{"compound": "densified a-SiO2", "system": "reaction Si-O + H2 → Si-H + H-O of one molecule with one Si-O bond, minimum from a search over such bonds", "method": "PBE0-D3(BJ) on r2SCAN+rVV10 geometries", "remark": "barely checked against measurements; the glass is a bond-switching model; probably about 0.2 eV too low, to judge by coupled cluster on molecules", "E(TS) − E(free molecule) − E(empty glass) [eV]": 1.65}